Calculated properties

At the r2SCAN+rVV10 level, the reaction [C6H5N]H* + MoCl5 → [C6H5N]MoCl4* + HCl at a full inhibitor layer of aniline (bound by aniline → C6H6N* + H*; 1.4 per nm²) on dried amorphous SiO2 surface exposing strained Si sites (free OH density 1.4 nm⁻²) (1.45 nm² cell) (remark: not checked against measurements; one patch of a glass that a learned potential made; the slab has a lower form) shows a ΔE_TS (vs. separated reactants) of 0.65 eV, an activation barrier from the adsorbed state of 1.80 eV, a reaction energy from the separated reactants to the adsorbed products of -0.39 eV and a reaction energy between isolated reactants and isolated products of 0.02 eV.
According to r2SCAN+rVV10, the reaction [C4H9S]* + Ru(EtCp)(dmpd) → dmpd* + [C4H9S]Ru(EtCp) (Ru(EtCp)(dmpd) = (2,4-dimethylpentadienyl)(ethylcyclopentadienyl)ruthenium) at a full inhibitor layer of butanethiol (bound by BuSH → C4H9S* + ½ H2; 5.7 per nm²) on bare (0001) face of ruthenium (1.57 nm² cell) (remark: not checked against measurements; from a constrained structure, not a true saddle) has a ΔE_TS (vs. separated reactants) of 6.58 eV and an activation barrier from the adsorbed state of 7.12 eV.
At the rev-vdW-DF2//r2SCAN+rVV10 level, the reaction SiH3(NiPr2) → SiH2(NiPr2)* + H* (SiH3(NiPr2) = (diisopropylamino)silane) at a full inhibitor layer of butanethiol (bound by BuSH → C4H9* + S* + ½ H2; 2.7 per nm²) on bare W(110) (1.48 nm² cell) (remark: not checked against measurements; a higher saddle may lie on the way; the inhibitors move aside, over an unknown barrier) shows a ΔE_TS (vs. separated reactants) of -1.14 eV and an activation barrier from the adsorbed state of 0.05 eV.
According to optB88-vdW//r2SCAN+rVV10, the reaction Ru(tmm)(CO)3 → Ru(tmm)(CO)2* + CO (Ru(tmm)(CO)3 = tricarbonyl(trimethylenemethane)ruthenium) at a full inhibitor layer of 2,2,6,6-tetramethyl-3,5-heptanedione (enol) (bound by Hthd + NH2* → C11H19O2* + NH3; 1.7 per nm²), less one molecule per cell, on amorphous Si3N4, surface groups: 4.3 NH2/nm² + 4.3 NH/nm² (1.16 nm² cell) (remark: not checked against measurements; its edge-sharing tetrahedra may be unusually reactive; one patch of a glass that a learned potential made; the reference layer relaxed to a lower form; the slab has a lower form) has a ΔE_TS (vs. separated reactants) of 0.83 eV, an activation barrier from the adsorbed state of 1.78 eV, a shift of the transition-state energy by the inhibitor, inhibited less uninhibited surface, each at its best site of 0.12 eV, a reaction energy from the separated reactants to the adsorbed products of 0.33 eV and a reaction energy between isolated reactants and isolated products of 0.66 eV.